Simulation summary

RPBE gives W diffusion along the Σ3(111)[1-10] symmetric tilt GB in fcc Ir (remark: the same calculation in r2SCAN missed its lab check) a relative energy of substitutional W, referenced to the most stable W state there of 0.00 eV and a relative energy of the substitutional W–vacancy pair on Ir sites, referenced to the most stable W state there of 1.11 eV.